r²SCAN gives tetragonal Y-In-Al compound Y₂InAl₂ (space group P4/mbm) an absorption of a small sphere in water (400 to 700 nm) of 14 μm²/μm³ and an absorption of a small sphere in water (700 to 1350 nm) of 5.4 μm²/μm³.
r²SCAN predicts that tetragonal YCu₆Ge₂ (yttrium copper germanide) (space group P4/mmm) has a unscreened plasma energy of free electrons of 5.67 eV, a least unscreened plasma energy over polarisations of 5.51 eV, a lowest plasmon of 15.15 eV, a plasmonic quality −ε1/ε2 at 633 nm of 0.50, a sunlight absorbed by an opaque piece of 35 % and a daylight through a 10 nm film of 33 %.